Calculated properties

alpha-cristobalite SiO2(101) with 4.9 surface hydroxyls per nm² present as single silanols, butanethiol adsorbed, slab cell with a surface area of 1.63 nm²
functional: rev-vdW-DF2//r2SCAN+rVV10
remark: not checked against measurements
molecular ΔE_ads (negative for binding): -0.65 eV